crystal, symmetry, system, theory, remark, result
HN(CH3)2* → CH3NHCH2* + H* on Ru(10-11), -, -, harmonic transition-state theory on optB88-vdW//rev-vdW-DF2, the same calculation in rev-vdW-DF2 missed its lab check on barriers, log10 kf(200 °C) in s⁻¹ 7.0; log10 kf(300 °C) in s⁻¹ 8.0; log10 kf(400 °C) in s⁻¹ 8.6; base-10 logarithm of the per-site reverse rate constant in s⁻¹ at 300 °C and unit coverages 4.8; common logarithm of the reaction probability per molecule striking the surface from the gas at 300 °C 0.0
hexagonal close-packed Os, -, -, r2SCAN + Boltzmann transport, -, "λa at 295 K, electron mean free path from (ρλ)_a/ρph,a 7.74 nm; EMFP at 295 K, ∥ c (ρλ product / phonon-limited resistivity) 7.71 nm; a-axis electron mean free path at 295 K (current-weighted average) 8.44 nm; λe along c (current-weighted, T = 295 K) 8.27 nm"
orthorhombic Ta3N5, -, "Al_i center, using elemental reference phases for the atomic chemical potentials", r2SCAN with HSE06 band edges, a lower state may be missing; not checked against measurements, formation energy for EF in the middle of the band gap -1.78 eV; most stable charge state with the Fermi level at midgap 3 e
F2 on a free-standing MoS2 monolayer, -, "coverage 0.72 per nm², reacted: split into 2 × F (on S), 1 F-F bond opened", HSE06-D3//r2SCAN+rVV10, not checked against measurements; other products may be lower, reactive adsorption energy from the gas (negative if exothermic) -1.69 eV
"TiO2:Al (rutile, 2 Al_Ti + 1 V_O in 16 f.u.)", -, "lowest arrangement found, (101) film at 0% biaxial strain, space group Fmm2, the ideal rutile cell's axes", r2SCAN+rVV10, "this method missed its lab check; functionals give different space groups; for one orientation of the dopants; the cell is polar, so this may be a frozen ferroelectric's response; r2SCAN+rVV10 missed a lab check of how strain shifts anatase's soft mode; undoped rutile TiO2 comes out much too soft", soft-mode frequency along the a axis 80 1/cm; frequency of the soft mode polarized along b 80 1/cm; c-axis soft-mode frequency 34 1/cm; soft-mode fraction of the ionic dielectric constant along a 0.47; b-axis soft-mode contribution normalized to the b-axis ionic dielectric constant 0.47; Δε_soft/ε_ion along c 0.83
the aqueous cleavage of the Si-O bond of SiF3-OSiH3 (a cluster model of SiO2) by OH⁻ with N(CH3)4⁺, -, "3 further explicit waters, etchant at 1 mol/L, its parts already together, an alternative to the lowest path found, associative path", PBE0-D3(BJ)/SMD//B3LYP-D4, "this method missed its lab check; rough, as a constrained structure stands in for a saddle", activation free energy at 25 °C (largest rise from the reactants or any earlier minimum) 67.6 kJ mol⁻¹
cubic Laves phase PbAu2, -, r2SCAN-optimized geometry, r2SCAN with spin–orbit coupling, -, "product of bulk resistivity and electron mean free path, ρ₀λ, for constant mean free path 47.6 ×10⁻¹⁶ Ω m²"
amorphous Al2O3 with 7.2 OH/nm², -, "reaction Ru(tmm)(CO)3 → Ru(tmm)(CO)2* + CO (Ru(tmm)(CO)3 = tricarbonyl(trimethylenemethane)ruthenium) at a full inhibitor layer of acetic acid (bound by AcOH + OH* → C2H3O2* + H2O; 5.4 per nm²), cell footprint 1.11 nm²", ωB97M-V//r2SCAN+rVV10, "not checked against measurements; a higher saddle may lie on the way; a surface atom is drawn up, over an unknown barrier; an unconfirmed saddle; one patch of a glass that a learned potential made; the reference layer relaxed to a lower form; the slab has a lower form", "ΔE‡ relative to the separated reactants 2.26 eV; ETS − EIS, with the adsorbed state as initial state (IS) 2.86 eV; transition-state energy difference between the inhibited and uninhibited surfaces (inhibited − uninhibited, each at its best site) 1.56 eV"
amorphous SiO2 with 4.1 OH per nm², -, "C atom (bonded to 2 H, C and Al; one of 3 alike) of intact adsorbed AlEt3, coverage 0.69 per nm²", r2SCAN ΔSCF on r2SCAN+rVV10 geometries, "not checked against measurements; one small patch, and a learned potential made the glass; the surface is metastable, as it has a lower form; at best metastable, as a reacted form is lower", "XPS chemical shift of C 1s with respect to C bound to 2 H, C and Al in gaseous triethylaluminium -0.97 eV; initial-state part of the C 1s shift (relative to C bonded to 2 H, C and Al in gaseous AlEt3) -0.23 eV; final-state (screening) part of the C 1s shift (relative to C bonded to 2 H, C and Al in gaseous AlEt3) -0.74 eV"
low-density a-InGaZnO4 model with ρ = 5.53 g·cm⁻³, -, "O atom (neighbours Zn at 1.87 Å (which has 4 O), In at 2.03 Å (4 O), In at 2.09 Å (4 O); 2.02 Å from the defect) at an O vacancy holding one H (charge 0; as H on metal; the missing O was bonded to 3 In and 1 Zn; nearest metals In at 1.8 Å, Zn at 2.2 Å, In at 2.5 Å, In at 2.7 Å and In at 2.8 Å)", HSE06 on r2SCAN geometries, a learned potential made the glass; it may ionize in a larger cell; this form is never the stable one in HSE06, integrated s spin density within the atom's PAW sphere 0.004 electrons; p spin population ρp inside the atom's PAW sphere 0.053 electrons
monoclinic HfO2, P21/c, "F on O's site next to interstitial F, charge +1, spin 1/2, on the O site with 3 Hf at a mean 2.08 Å, about C1 symmetry, nucleus: F with 3 Hf at 2.15 to 2.43 Å and 1 F at 2.29 Å, part of the defect, 3.69 Å from the atom with the most spin", HSE06, "a lower, rearranged state exists; in a test radical the isotropic part was over 25% off the all-electron value", principal fluorine-19 hyperfine coupling closest to zero -1.77 MHz; principal value of A(¹⁹F) with the second-largest magnitude 2.10 MHz; ¹⁹F hyperfine A-tensor eigenvalue with the largest absolute value -3.66 MHz; core contribution to the ¹⁹F Fermi-contact hyperfine coupling -0.70 MHz
freestanding (-101)-oriented monoclinic Hf0.5Zr0.5O2 (P21/c) thin film with a thickness of 8 cation layers, -, "35 Å² surface cell with 1 × (3 O replaced with 2 N) on top and the same number on the bottom, alternating planes of Hf and Zr", r2SCAN on r2SCAN+rVV10 geometries, not checked against measurements, "surface energy (mean of both faces, relative to the crystal and free NH3 and H2O at 0 K) 3.6 J/m2; relative energy (references: monoclinic P21/c bulk, free NH3 and free H2O, 0 K) 979.8 meV per cation; E_sub per 2 N replacing 3 O (bare film reference, NH3 source, H2O by-product, negative if favorable) 4.498 eV; absolute electrostatic potential energy difference between the vacuum regions on either side of the slab 0.01 eV"
"Si(100)(2×1)-F, one F atop each dimer atom", -, "etch step (*Si)2(*SiF)Si• + F2(g) → (*Si)2(*SiF)SiF + F(g) (the dangling bond taking F from F2), simulation cell with a 1.18 nm² cross-section parallel to the surface", HSE06-D3(BJ)//r2SCAN+rVV10, not checked against measurements; other bonds change too; the path was followed in a higher electronic state, "ΔE_rxn (separated reactants → adsorbed products, before desorption) -7.53 eV; energy change on desorption of the gaseous product 3.48 eV"
gas-phase ion-pair formation e⁻ + TeH(NHMe) → TeH⁻ + NHMe⁺ (rearranged) + e⁻, -, -, CCSD(T)//ωB97X-D3(BJ), not checked against measurements, "Eth (thermochemical, 0 K) 5.85 eV"
copper vacancy at the aluminum/copper-terminated (20-1) face of CuAl in the C2/m structure, -, "ideal cut, cell with β = 125°", PBEsol + transition-state theory with r2SCAN vibrations, "the same calculation in r2SCAN missed its lab check on pure metals' adatoms; a lower path may exist; a lower form of the defect may exist; another, rearranged cut of this plane is lower; this ideal face wouldn't be stable in equilibrium", "decimal logarithm of the defect diffusivity in cm²/s for surface migration along [0-10] at 300 °C -13.0; base-10 logarithm of the surface mass-transport coefficient δD in cm³ s⁻¹ in the [0-10] direction at 100 °C, stoichiometric material -29.6; base-10 logarithm of the surface mass-transport coefficient δD in cm³ s⁻¹ in the [0-10] direction at 300 °C, stoichiometric material -22.3; base-10 logarithm of the surface mass-transport coefficient δD in cm³ s⁻¹ in the [0-10] direction at 400 °C, stoichiometric material -20.3"
the reaction HCl* + O* → OH* + Cl* on Co/Si-terminated CoSi2(110), -, -, r2SCAN+rVV10//rev-vdW-DF2, the same calculation in rev-vdW-DF2 missed its lab check; a lower minimum lies just before the saddle; the top lies below the separated reactants or products, activation energy relative to the separately adsorbed reactants -0.21 eV
beta-Si3N4, -, "Ir_Si center, M_tot = 1 μ_B at q = -4, M_tot = 0 μ_B at q = -5", r2SCAN, "an unsure charge correction; such barriers missed their lab check, and real ones can be far lower", "classical barrier to electron trapping by the defect in charge state -4, from configuration-coordinate curves 0.11 eV; Eb (Marcus), electron capture, q = -4 0.10 eV"
hexagonal La2O3, P-3m1, "Co_i diffusion, path: the lowest for long-range travel within one plane, charge 0", PBEsol, a rival form or path lies close; the supercell may bias an open shell's anisotropy; not checked against measurements, "lowest eigenvalue of the saddle-point elastic dipole tensor relative to the orientation-averaged ground state (positive for lattice expansion) -9.3 eV; intermediate principal component of the activation elastic dipole, saddle point minus orientation-averaged ground state (positive if it expands the crystal) -6.8 eV; ΔP_max, largest principal elastic dipole of the transition state after subtracting the orientation-averaged ground-state dipole (positive for dilatation of the crystal) 2.1 eV"
"a rearranged form of fluorinated wurtzite ZnO(10-10), with F, after replacing 3.0 O per nm² by 2 F each", -, 1.34 nm² cell, r2SCAN+rVV10, "a rebuilt layer, which a real surface needn't reach", "ΔV_vac relative to the unmodified surface, referenced to the bulk-like potential in the slab interior 0.12 eV"
4H-SiC, P63mc, "Rh on Si's site, in its lowest form at each charge", r2SCAN, not checked against measurements, "minimum principal component of the elastic dipole tensor, charge state -1, Fermi level at the valence band maximum (positive for expansion) 2.8 eV; middle of the three eigenvalues of the elastic dipole P, charge state q = -1, Fermi level pinned at the VBM, P > 0 for expansion 9.6 eV; elastic dipole tensor, max. principal value (q = -1, EF at VBM, > 0 for expansion) 14.5 eV"
bare W(110) surface, -, "reaction MoCl5 → MoCl4* + Cl* at a full inhibitor layer of butanethiol (bound by BuSH → C4H9* + S* + ½ H2; 2.7 per nm²), 1.48 nm² slab cell, gas phase at 10 Pa", transition-state theory on optB88-vdW//r2SCAN+rVV10, "not checked against measurements; its electronic state is in doubt; the inhibitors move aside, over an unknown barrier; with estimated vibrations", "Arrhenius activation energy Ea with the adsorbed state as initial state, T = 400 °C 0.24 eV; lg(k/s⁻¹) for the reaction starting from the adsorbed state, 400 °C 11.4; log10 of the back-reaction rate constant in s⁻¹ at 400 °C 9.8; log10 of the site-normalized forward reaction rate in s⁻¹ at 400 °C, treating the reaction as irreversible 4.1"
amorphous RuO2 film on Ru(0001) bearing 3.8 OH/nm² (model of the native oxide on Ru), -, "MoCl5 adsorbed on a full inhibitor layer of bis(dimethylamino)dimethylsilane (bound by SiMe2(NMe2)2 + H* → SiC4H12N* + C2H7N; 1.9 per nm²), less one molecule per cell,, 1.57 nm² slab cell, gas phase at 10 Pa", transition-state theory on optB88-vdW//r2SCAN+rVV10, not checked against measurements; its electronic state is in doubt; one patch of a glass that a learned potential made; with estimated vibrations, "lg θeq for molecular adsorption at 400 °C, with no reactions considered 0.0"
wurtzite AlN, P63mc, "(V_N–C_N) defect complex, charge -1, spin 1/2, about Cs symmetry, nucleus: Al with 2 N at 1.90 Å and 1 C at 1.92 Å, 3.15 Å from the atom with the most spin", r2SCAN on HSE06 geometries, -, ²⁷Al nuclear quadrupole coupling constant (NQCC) 11.7 MHz; N↑ − N↓ in the atom's Voronoi cell 0.142 electrons
atom of chlorine in place of silicon at the coherent boundary between the (001) face of C54 TiSi2 and the O-terminated (0001) face of α-quartz SiO2, -, "one solute in every 0.59 nm², 1:1 surface cells coincident, 0.1° twist, SiO2 lattice strained by -2.9% and -3.4%, axes ordered from a (shortest) to c (longest)", r2SCAN, "not checked against measurements; an idealized interface, with no sites tried inside the SiO2", min E_seg vs. substitutional solute in bulk TiSi2 (E_seg < 0: segregation favored) -2.13 eV
SiO2 film on the Si(111) substrate, -, "interstitial H (charge -1; 0.6 Å into the amorphous SiO2 from the interface; nearest its centre are H at 0.0 Å, Si at 1.5 Å and O at 2.3 Å) in a stack", PBEsol on HSE06 geometries, atoms' shifts narrowly missed their lab check; one small model of the interface; a lower structure may be missing, initial-state O 1s XPS shift produced by the defect at a single atomic site 3.0 Å from its center -0.37 eV; initial-state O 1s XPS shift produced by the defect at a single atomic site 3.1 Å from its center -0.31 eV; initial-state Si 2p XPS shift produced by the defect at a single atomic site 3.1 Å from its center -0.43 eV; initial-state Si 2p XPS shift produced by the defect at a single atomic site 3.4 Å from its center -0.31 eV; initial-state O 1s XPS shift produced by the defect at a single atomic site 3.5 Å from its center -0.27 eV; initial-state Si 2p XPS shift produced by the defect at a single atomic site 3.6 Å from its center -0.29 eV
formation of the CO⁺/RuBr2(CO)⁻ ion pair in electron collisions with free RuBr2(CO)2 molecules, -, -, ωB97M-V//ωB97X-D3(BJ), not checked against measurements, "Eth (thermochemical, 0 K) 12.46 eV"
"Si0.5Ge0.5(100)-(2×1), with one H on each dimer atom", -, "recoil ejection of GeH from the surface, kick 25° from the outward normal at a random open azimuth to the group GeH as a whole, which has 2 Ge-Ge and 1 Ge-Si bonds to the surface and whose Ge lies 1.45 Å below the highest atom, 1.22 nm² cell at 0 K, one trajectory after a recoil of 8.49 eV", r2SCAN molecular dynamics, -, "mag. moment on the GeH (atomic spheres, 156.62 fs) 0.35 Bohr magnetons; mag. moment on the GeH (atomic spheres, 196.4 fs) 0.37 Bohr magnetons"
reaction Ti(Cp)* → Ti* + (Cp)* on Si-terminated C49-TiSi2(021) (axes a < c < b), -, -, optB88-vdW//rev-vdW-DF2, "the same calculation in rev-vdW-DF2 missed its lab check; no saddle, and the path may rise further", "barrier along the proposed path, relative to the adsorbed reactant 2.34 eV"
single gas-phase pair of neutral P and Os atoms, -, "lowest state identified, atoms colliding head-on, vs. initial relative kinetic energy", scalar-relativistic Hartree-Fock, not checked against measurements, r_min(E = 1000 eV) 0.578 Å; r_min(E = 3000 eV) 0.4065 Å
bare Mo(110) surface, -, "inhibitor layer of pyridine (bound by pyridine → C5H4N* + ½ H2), cell footprint 1.54 nm²", optB88-vdW//r2SCAN+rVV10, r2SCAN+rVV10 missed its lab check on layers' densities and losses, reaction energy per additional molecule on increasing the coverage from 0 to 0.7 nm⁻² -2.10 eV; reaction energy per additional molecule on increasing the coverage from 0.7 to 1.3 nm⁻² -1.80 eV; reaction energy per additional molecule on increasing the coverage from 1.3 to 2 nm⁻² -1.74 eV; reaction energy per additional molecule on increasing the coverage from 2 to 2.6 nm⁻² -1.85 eV; reaction energy per additional molecule on increasing the coverage from 2.6 to 3.3 nm⁻² -2.01 eV; reaction energy per additional molecule on increasing the coverage from 3.3 to 3.9 nm⁻² -1.78 eV
3C-GaP, -, "O_P center, charge 0, spin 1/2, about C3v symmetry, nucleus: P with 4 Ga at 2.35 to 2.36 Å, 2.36 Å from the atom with the most spin, mean of 3 alike", HSE06, the isotropic part lacks core polarization, isotropic hfcc a(³¹P) 79.7 MHz; axial hyperfine parameter b of phosphorus-31 (with A∥ = a + 2b) 13.2 MHz
TiSi (titanium silicide), Pnma, Ni_Ti center, r2SCAN + defect scattering theory, "not checked against measurements; only the initial slope, as a whole at.% may add far less", "average residual resistivity per at.% over crystal directions, dilute limit 164 μΩ cm per at.%; Δρ0,a/c in the dilute limit 168 μΩ cm per at.%; specific residual resistivity along the b axis (dilute limit) 151 μΩ cm per at.%; out-of-plane (c-axis) residual resistivity per at.%, dilute limit 172 μΩ cm per at.%"